| Crystal | Space group | Case | Functional | Remark | Result |
|---|---|---|---|---|---|
| OH-terminated α-cristobalite SiO2(101) with 4.9 single Si-OH groups per nm² | - | band of the symmetric Si-O stretch of O bonded to C and Si (mixed with the motion of the slab's own bonds; the lower in wavenumber of 2 such; one mode per cell) at the reacting site after the step O-H* + SiPh(OMe)3 → O-SiPh(OMe)2* + MeOH, in-plane cell area of 1.6 nm² | GGA-PBEsol | such values missed their lab check in r2SCAN+rVV10; the product may have lower forms; less sure, as it couples to atoms that were held | harm. freq. 636 cm-1 |
| cobalt disilicide | Fm-3m, No. 225 | freestanding 1.84-nm-thick (111)-oriented thin film, atomic layers: 18, termination: Si on Co (both surfaces), as-cut outer layer spacing: 0.77 Å, adsorbate: H (ordered, top surface), coverage: 8.2 atoms/nm², temperature: 300 K, current direction: [10-1] | PBEsol on rescaled r2SCAN geometries | not checked against measurements | ballistic-limit G/W (chemical potential shift Δμ = -0.2 eV) 17.8 G₀/nm; ballistic-limit G/W (chemical potential shift Δμ = -0.1 eV) 16.3 G₀/nm; ballistic-limit G/W (chemical potential shift Δμ = +0.1 eV) 15.5 G₀/nm; ballistic-limit G/W (chemical potential shift Δμ = +0.2 eV) 14.4 G₀/nm |
| Sc3P2 | Pnma, No. 62 | structure optimized with r2SCAN, axes chosen so that c > a > b | PBEsol + Boltzmann transport with a constant relaxation time | the same calculation in r2SCAN missed its lab check on Hall coefficients for a constant mean free path; the mean Hall coefficient's sign depends on the scattering that is assumed; so anisotropic that a polycrystal's value can lie far from the mean | ordinary R_H at 295 K (H ∥ a, low-field limit, negative if electron-like) 2.50 ×10⁻¹⁰ m³/C; low-field Hall coefficient R_0 for H ∥ b at T = 295 K 4.12 ×10⁻¹⁰ m³/C; ordinary Hall coefficient R_0 in the low-field limit (T = 295 K, H ∥ c, negative for electrons) -2.43 ×10⁻¹⁰ m³/C; directional mean of the ordinary Hall coefficient for ω_cτ ≪ 1 at 295 K (R_H < 0 for electrons) 1.40 ×10⁻¹⁰ m³/C |
| gas-phase reaction Ge(NMe2)4 → Ge(NMe2)3 + NMe2 | - | - | PBE0-D3(BJ) | - | Ge-N internuclear distance to the outgoing ligand in the undissociated reactant 1.831 Å; Wiberg-Mayer bond order to the leaving group (total) 0.82; relaxed stretching force constant of the bond being broken 309 N/m; Q_Bader(L), L = leaving ligand, reactant geometry -0.55 e; ΔE_elec for dissociation into unrelaxed fragments 322 kJ mol⁻¹ |
| 3R-molybdenum disulfide | R3m, No. 160 | F(S), substitutional site 3a, coordination number 3 with Mo ligands, mean bond length at the site 2.40 Å | DD-RSH-CAM | - | minimum F–Mo interatomic distance in charge state 0 2.13 Å; F off-site displacement, q = 0 0.37 Å; minimum F–Mo interatomic distance in charge state -1 2.08 Å; F off-site displacement, q = -1 0.31 Å |
| the reaction SiHCl2* → SiHCl* + Cl* on Si-terminated TiSi(210) (axes b < c < a) | - | - | rev-vdW-DF2 | - | Cl-Si bond length in the transition state (breaking bond) 2.80 Å; imaginary frequency of the transition state (magnitude, rigid slab) 137 cm-1; transition-state net Bader charge of the adsorbate -0.86 e; ΔZPE‡ (forward) -0.02 eV |
| a 3-layer stack of WSi2N4 in AbBcBbA BcCaCcB AbBcBbA stacking | - | sites lettered from the bottom, anions in capitals | rev-vdW-DF2 | not checked against measurements | lattice constant a (taken from the isolated layer and kept fixed) 2.909 Å; areal binding energy per interlayer interface 23.54 meV Å⁻²; ΔV (top vacuum − bottom vacuum) 0.0 mV; out-of-plane 2D polarization (positive upward) 0.000 pC/m |
| elementary step Al(CH2CHCH2)Cl* → Al(CH2CHCH2)* + Cl* at the Al/Co-terminated (110) surface of CoAl | - | - | harmonic transition-state theory on r2SCAN+rVV10//rev-vdW-DF2 | the same calculation in rev-vdW-DF2 missed its lab check on barriers; the slab's lower magnetic state isn't used | log10 of the rate constant of the forward reaction in s⁻¹ at 200 °C 8.5; log10 of the rate constant of the forward reaction in s⁻¹ at 300 °C 9.1; log10 of the rate constant of the forward reaction in s⁻¹ at 400 °C 9.6; log10 of the reverse rate coefficient in s⁻¹ per surface site at 300 °C, for unit coverages of the reacting species 9.4 |
| amorphous HfO2 surface with an OH density of 6.7 nm⁻² | - | bis(cyclopentadienyl)dimethylhafnium adsorbed on a full inhibitor layer of trimethoxy(propyl)silane (bound by Si(nPr)(OMe)3 + H* → SiC5H13O2* + CH4O; 2.5 per nm²), 10 Pa gas pressure, 1.19 nm² cell | transition-state theory on optB88-vdW//r2SCAN+rVV10 | not checked against measurements; one patch of a glass that a learned potential made; with estimated vibrations | base-10 logarithm of the equilibrium fractional coverage of the intact adsorbate at 250 °C, without reactions -6.2 |
| gallium nitride | - | Ge(Ga), most stable configuration of each charge state | r2SCAN meta-GGA | not checked against measurements | relaxation volume of the defect with charge +1, electron chemical potential at the VBM -0.5 Å^3; relaxation volume at charge +1, Fermi level at the bottom of the conduction band 5.2 Å^3; strain derivative of the defect formation energy, dE_f/dε, for biaxial tension in the (001) plane, q = +1, E_F at the VBM -20 meV/%; dE^f/dε under [100] uniaxial tension, charge state +1, E_F = E_V -7 meV/% |
| gaseous AlH2(NH2) | - | name: amidodihydridoaluminium | ωB97M-V without VV10//ωB97X-D3(BJ) | - | dipole moment μ 1.12 D |
| gas-phase ion-pair formation e⁻ + ZnMe(vinyl) → ZnMe⁺ + C2H3⁻ + e⁻ | - | - | B2GP-PLYP-D3(BJ)//ωB97X-D3(BJ) | not checked against measurements | thermodynamic energy threshold E_thr at 0 K 10.10 eV |
| bare W(110) slab | - | reaction MoCp2H2 → MoH(C5H5)2* + H* (MoCp2H2 = bis(cyclopentadienyl)dihydridomolybdenum) at a full inhibitor layer of bis(dimethylamino)dimethylsilane (bound by SiMe2(NMe2)2 → SiC4H12N* + C2H6N*; 1.3 per nm²), A = 1.48 nm² per cell | r2SCAN+rVV10 | not checked against measurements; the inhibitors move aside, over an unknown barrier; the top may be a constrained point on the way into the layer | E_TS relative to the separated reactants 1.37 eV; ΔE_TS = E_TS(with inhibitor) − E_TS(without inhibitor), best site on each surface 6.43 eV |
| isolated slab with 12 metal-atom layers built from bulk antipolar Pbca Hf0.5Zr0.5O2 in the (100) orientation | - | indexed with a = 10.0 Å, b = 5.2 Å, c = 5.1 Å, alternating Hf/Zr layers, no adsorbates | r2SCAN+rVV10 | the same calculation in HSE06 missed its lab check; the k-mesh can miss a band edge | bulk-referenced ionization potential (average of the two surfaces) 7.79 eV |
| monoclinic ZrO2(-111), hydroxylated (4.5 bridging OH per nm²) | - | reaction O-H* + MoO2Cl2 → O-MoO2Cl* + HCl at a full inhibitor layer of butanethiol (bound by BuSH + OH* → C4H9S* + H2O; 3.0 per nm²), 10 Pa gas pressure, 1.33 nm² cell | transition-state theory on rev-vdW-DF2//r2SCAN+rVV10 | not checked against measurements; from a constrained structure, not a true saddle; the products lie above the transition state; the separated products may be too high; with estimated vibrations | log₁₀ of the net reaction rate per surface site (s⁻¹) at 400 °C, side reactions ignored 3.3 |
| one Ga atom on free-standing graphene with a six-atom hole (one ring) | - | where it lands | r2SCAN+rVV10 | - | QTAIM charge of Ga 1.07 e; atomic moment of gallium by Hirshfeld analysis 0.07 Bohr magnetons; total spin magnetic moment 1 Bohr magnetons; distance of closest approach between Ga and C atoms 1.89 Å |
| neutral As atom interacting with a neutral Pb atom in vacuum | - | lowest state found, head-on (180° c.m. scattering), c.m. energies | scalar-relativistic MP2 | not checked against measurements; lacks spin-orbit coupling, which matters here | r_min(E = 1 eV) 1.921 Å; r_min(E = 3 eV) 1.837 Å; r_min(E = 10 eV) 1.665 Å; r_min(E = 30 eV) 1.447 Å; r_min(E = 100 eV) 1.179 Å |
| gaseous AsHPh | - | name: hydrido(phenyl)arsenic | ωB97M-V without VV10//ωB97X-D3(BJ) | - | dipole moment μ 1.17 D |
| nickel monoaluminide | Pm-3m, No. 221 | bound Ar–vacancy pair, with the vacancy on the Al site,, Ar with 8 Ni and 6 Al neighbors | r2SCAN meta-GGA | rough, from a coarse k-mesh | V_rel 11.5 Å^3 |
| TaSi2 | P6222 | Cu migration by the vacancy mechanism, on Ta's site, paired with a vacancy of Ta | RPBE on r2SCAN geometries | not checked against measurements; an upper bound; activation energies built on it missed their lab check | migration energy for three-dimensional diffusion 5.09 eV; highest saddle-point energy for solute jumps, relative to the most stable solute–vacancy pair 1.71 eV |
| gas-phase reaction GaH2(NEt2) → GaH2(NHEt) + C2H4 | - | - | transition-state theory on ωB97M-V | not checked against measurements | log10 of the high-pressure-limit unimolecular rate constant k∞ in s⁻¹ at 200 °C -19.2; log10 of the high-pressure-limit unimolecular rate constant k∞ in s⁻¹ at 300 °C -13.4; log10 of the high-pressure-limit unimolecular rate constant k∞ in s⁻¹ at 400 °C -9.3 |
| neutral Mo atom interacting with a neutral Cs atom in vacuum | - | lowest state found, referenced to the free atoms | scalar-relativistic r2SCAN | not checked against measurements | interatomic potential at 0.35 Å 8729.3 eV; interatomic potential at 0.4 Å 6013.8 eV; interatomic potential at 0.45 Å 4335.9 eV; interatomic potential at 0.5 Å 3224.2 eV; interatomic potential at 0.6 Å 1848.2 eV; interatomic potential at 0.7 Å 1073.1 eV |
| ion-pair production in the gas phase (e + TeO2Br2 → TeOBr2⁺ + O⁻ + e) | - | - | B2GP-PLYP-D3(BJ)//ωB97X-D3(BJ) | not checked against measurements | thermodynamic energy threshold E_thr at 0 K 10.72 eV |
| zinc oxide | - | Sb(Zn), q = +3, n_def = 1 × 10²⁰ cm⁻³, no scattering by free carriers | HSE06 (partly with r2SCAN force constants) + T-matrix and Boltzmann transport | the same calculation in r2SCAN missed its lab check on dopants that give free carriers; the defect's scattering is probably a little low; the change in the bonds probably reaches beyond the atoms calculated | phonon thermal conductivity normal to the c-axis at 300 K 28.4 W m-1 K-1; κ_L ∥ c at 300 K 26.2 W m-1 K-1 |